Simulation summary

Q: What does harmonic transition-state theory on r2SCAN+rVV10//rev-vdW-DF2 give for MoHOCl2* dissociation to MoOCl2* + H* at the (110) surface of molybdenum (remark: the same calculation in rev-vdW-DF2 missed its lab check on barriers; a pose with a barely broken bond is lower; only an estimate, as no saddle converged)?
A: The log10 of the forward rate constant in s⁻¹ (200 °C) is 12.6, the log10 of the forward rate constant in s⁻¹ (300 °C) is 12.8 and the log10 of the forward rate constant in s⁻¹ (400 °C) is 12.9.

Task: estimate the harmonic transition-state theory on r2SCAN+rVV10//rev-vdW-DF2 result for AlHF2* dissociation to AlF2* + H* at the (0001) surface of ruthenium (remark: the same calculation in rev-vdW-DF2 missed its lab check on barriers).
Answer: log10 of the forward rate constant in s⁻¹ (200 °C) 13.0, log10 of the forward rate constant in s⁻¹ (300 °C) 13.1, log10 of the forward rate constant in s⁻¹ (400 °C) 13.1, log10 of the backward rate constant in s⁻¹ (300 °C, per site at unit coverages) 13.1 and log10 of the reaction probability per collision from the gas (300 °C) 0.0